First-principles data

Within r²SCAN, TiTaPt2AlCu3 (Pmm2, No. 25) (biaxial ε∥ = -3%, (001) plane) is found to have a theoretical VBM–CBM gap of 0.00 eV. Within PBEsol+DMFT, Co2PtNi (Amm2) (-1.5% biaxial strain in the (100) plane) is found to have a theoretical VBM–CBM gap of 0.00 eV. Within DD-r²SCANH, Sc2S2Se (R-3m) is found to have a theoretical VBM–CBM gap of 2.85 eV. Ta2VSnSe8 (P3m1, No. 156) was studied in optB88-vdW, where its theoretical VBM–CBM gap equals 0.00 eV. Within GW (G0W0@r²SCAN), SrGaBO4 (Pnma) is found to have a theoretical VBM–CBM gap of 5.80 eV. Within HSEsol, La4Ni3PtO10 (P-1) (-1% biaxial strain in the (001) plane) is found to have a theoretical VBM–CBM gap of 2.74 eV. Ge3Sc2Se3Te3 (R3m, No. 160) (biaxial ε∥ = +3.6%, (0001) plane) was studied in HSE06, where its theoretical VBM–CBM gap equals 0.00 eV. VTe2 (P6_3mc, No. 186) was studied in rev-vdW-DF2, where its theoretical VBM–CBM gap equals 0.00 eV. Within GW (G0W0@r²SCAN), Na4HF3 (Pm-3m) is found to have a theoretical VBM–CBM gap of 9.24 eV. Hf2S (P6_3/mmc, No. 194) (sheared by +0.75% between the [0001] and [11-20] axes) was studied in HSE06, where its theoretical VBM–CBM gap equals 0.00 eV. Within HISS+SOC, Ca2Pt2GaSn3 (Cm, No. 8) (at p = 0.5 GPa) is found to have a theoretical VBM–CBM gap of 0.00 eV. Rb2BaSiSe4 (I-42m) was studied in HSEsol, where its theoretical VBM–CBM gap equals 2.87 eV.